{"compound": "Mo2Pt2Rh5", "space_group": "No. 12", "method": "DFT (r2SCAN)", "average Bader charge of Mo [e]": 0.98, "average Bader charge of Rh [e]": -0.25, "average Bader charge of Pt [e]": -0.36}
{"compound": "BaLa3Se4", "space_group": "Cmmm", "method": "r²SCAN+rVV10", "average Bader charge of Ba [e]": 1.26, "average Bader charge of La [e]": 1.59, "average Bader charge of Se [e]": -1.51}
{"compound": "SeOF2 (selenium oxydifluoride)", "space_group": "No. 29", "method": "r²SCAN+rVV10", "average Bader charge of Se [e]": 2.31, "average Bader charge of O [e]": -1.08, "average Bader charge of F [e]": -0.61}
{"compound": "GaBi (gallium bismide)", "space_group": "No. 129", "method": "r²SCAN+rVV10", "average Bader charge of Ga [e]": 0.09, "average Bader charge of Bi [e]": -0.09}
{"compound": "C6H16N2O6", "space_group": "No. 4", "method": "r²SCAN+rVV10", "average Bader charge of C [e]": 0.82, "average Bader charge of H [e]": 0.31, "average Bader charge of O [e]": -1.26, "average Bader charge of N [e]": -1.18}
{"compound": "AmBi2Cd", "space_group": "No. 139", "method": "r²SCAN+rVV10", "average Bader charge of Am [e]": 1.14, "average Bader charge of Cd [e]": 0.03, "average Bader charge of Bi [e]": -0.59}
{"compound": "NiS5Y6", "space_group": "No. 12", "method": "DFT (r2SCAN)", "average Bader charge of Y [e]": 1.73, "average Bader charge of Ni [e]": -2.31, "average Bader charge of S [e]": -1.61}
{"compound": "CoEr5Sb2", "space_group": "No. 62", "method": "r²SCAN+rVV10", "average Bader charge of Er [e]": 1.25, "average Bader charge of Co [e]": -2.42, "average Bader charge of Sb [e]": -1.92}
{"compound": "AgAl3Zr12", "space_group": "No. 123", "method": "DFT (r2SCAN)", "average Bader charge of Zr [e]": 0.46, "average Bader charge of Ag [e]": -1.72, "average Bader charge of Al [e]": -1.27}
{"compound": "Al3Co2Si", "space_group": "No. 227", "method": "DFT (r2SCAN)", "average Bader charge of Co [e]": -2.53, "average Bader charge of Al [e]": 1.82, "average Bader charge of Si [e]": -0.40}
{"compound": "CoCuHfS4", "space_group": "No. 74", "method": "DFT (r2SCAN)", "average Bader charge of Cu [e]": 0.61, "average Bader charge of Co [e]": 0.85, "average Bader charge of Hf [e]": 2.23, "average Bader charge of S [e]": -0.92}
{"compound": "Sr4As2O", "space_group": "P21/m", "method": "r²SCAN+rVV10", "average Bader charge of Sr [e]": 1.40, "average Bader charge of As [e]": -2.06, "average Bader charge of O [e]": -1.49}
{"compound": "Li2S6Sc2Ti", "space_group": "No. 12", "method": "DFT (r2SCAN)", "average Bader charge of Li [e]": 0.91, "average Bader charge of Sc [e]": 1.86, "average Bader charge of Ti [e]": 1.92, "average Bader charge of S [e]": -1.24}
{"compound": "Cl6K2RbSb", "space_group": "No. 146", "method": "r²SCAN+rVV10", "average Bader charge of Rb [e]": 0.87, "average Bader charge of K [e]": 0.87, "average Bader charge of Sb [e]": 1.72, "average Bader charge of Cl [e]": -0.72}
{"compound": "BNbO4", "space_group": "No. 82", "method": "DFT (r2SCAN)", "average Bader charge of Nb [e]": 2.83, "average Bader charge of B [e]": 2.46, "average Bader charge of O [e]": -1.32}
{"compound": "Ba2Cu3Ge4Zn", "space_group": "No. 115", "method": "DFT (r2SCAN)", "average Bader charge of Ba [e]": 1.23, "average Bader charge of Cu [e]": -0.20, "average Bader charge of Zn [e]": 0.13, "average Bader charge of Ge [e]": -0.50}